Computed values

Crystal & Symmetry & Case & Functional & Remark & Result \\
\hline
orthorhombic ZrSi$_2$ & Cmcm & stoichiometric compound & PBEsol + transition-state theory with r2SCAN vibrations & the same calculation in r2SCAN missed its lab check on diffusion in compounds; a lower path may exist & activation energy for net-transport (not tracer) diffusion of Zr along the b axis at 300 °C 6.71 eV; log10 of the mass-transport (non-tracer) diffusion coefficient of Zr along the b axis in cm²/s at 100 °C -89.1; log10 of the mass-transport (non-tracer) diffusion coefficient of Zr along the b axis in cm²/s at 300 °C -57.5; log10 of the mass-transport (non-tracer) diffusion coefficient of Zr along the b axis in cm²/s at 400 °C -48.7 \\
hexagonal Zr$_4$Al$_3$ & P6/mmm & stoichiometric compound & RPBE + transition-state theory with r2SCAN vibrations & the same calculation in r2SCAN missed its lab check on diffusion in compounds; leaves out a mechanism that could be faster; a lower path may exist & activation energy for net-transport (non-tracer) diffusion of Zr along the c axis at 300 °C 2.29 eV; lg D of Zr parallel to c at 100 °C, mass-transport diffusivity rather than tracer diffusivity, D in cm² s⁻¹ -32.7; lg D of Zr parallel to c at 300 °C, mass-transport diffusivity rather than tracer diffusivity, D in cm² s⁻¹ -21.9; lg D of Zr parallel to c at 400 °C, mass-transport diffusivity rather than tracer diffusivity, D in cm² s⁻¹ -18.9 \\
tetragonal Zr$_2$Si & I4/mcm & Zr excess of 0.2 at.% & PBEsol + transition-state theory with r2SCAN vibrations & the same calculation in r2SCAN missed its lab check on diffusion in compounds; a lower path may exist & Arrhenius activation energy of the basal-plane mass-transport diffusion coefficient of Zr (not the tracer coefficient) at 300 °C 5.16 eV; common logarithm of the basal-plane net-transport diffusivity (not the tracer value) of zirconium in cm²/s at 100 °C -70.0; common logarithm of the basal-plane net-transport diffusivity (not the tracer value) of zirconium in cm²/s at 300 °C -45.7; common logarithm of the basal-plane net-transport diffusivity (not the tracer value) of zirconium in cm²/s at 400 °C -38.9 \\
orthorhombic ZrSi & Cmcm & Si excess of 0.2 at.% & PBEsol + transition-state theory with r2SCAN vibrations & the same calculation in r2SCAN missed its lab check on diffusion in compounds; a lower path may exist & activation energy for net-transport (non-tracer) diffusion of Zr along the c axis at 300 °C 3.49 eV; lg D of Zr parallel to c at 100 °C, mass-transport diffusivity rather than tracer diffusivity, D in cm² s⁻¹ -52.6; lg D of Zr parallel to c at 300 °C, mass-transport diffusivity rather than tracer diffusivity, D in cm² s⁻¹ -36.2; lg D of Zr parallel to c at 400 °C, mass-transport diffusivity rather than tracer diffusivity, D in cm² s⁻¹ -31.6 \\
orthorhombic ZrAl & Cmcm & Al excess of 0.2 at.% & PBEsol + transition-state theory with r2SCAN vibrations & the same calculation in r2SCAN missed its lab check on diffusion in compounds; a lower path may exist & activation energy for net-transport (not tracer) diffusion of Zr along the a axis at 300 °C 3.78 eV; base-10 logarithm of the net-transport diffusion coefficient of zirconium along [100], as distinct from its tracer value, in cm²/s at 100 °C -53.6; base-10 logarithm of the net-transport diffusion coefficient of zirconium along [100], as distinct from its tracer value, in cm²/s at 300 °C -35.9; base-10 logarithm of the net-transport diffusion coefficient of zirconium along [100], as distinct from its tracer value, in cm²/s at 400 °C -30.9 \\
cubic Zr$_3$Al & Pm$\bar{3}$m & Zr excess of 0.2 at.% & RPBE + transition-state theory with r2SCAN vibrations & the same calculation in r2SCAN missed its lab check on diffusion in compounds; leaves out a mechanism that could be faster; a lower path may exist & activation energy for net-transport (not tracer) diffusion of Zr at 300 °C 3.16 eV; log10 of the mass-transport (non-tracer) diffusion coefficient of Zr in cm²/s at 100 °C -42.3; log10 of the mass-transport (non-tracer) diffusion coefficient of Zr in cm²/s at 300 °C -27.4; log10 of the mass-transport (non-tracer) diffusion coefficient of Zr in cm²/s at 400 °C -23.3 \\
cubic Al$_3$Zr & Pm$\bar{3}$m & stoichiometric compound & RPBE + transition-state theory with r2SCAN vibrations & the same calculation in r2SCAN missed its lab check on diffusion in compounds; a lower path may exist & activation energy for net-transport (not tracer) diffusion of Zr at 300 °C 2.27 eV; log10 of the mass-transport (non-tracer) diffusion coefficient of Zr in cm²/s at 100 °C -32.4; log10 of the mass-transport (non-tracer) diffusion coefficient of Zr in cm²/s at 300 °C -21.5; log10 of the mass-transport (non-tracer) diffusion coefficient of Zr in cm²/s at 400 °C -18.6 \\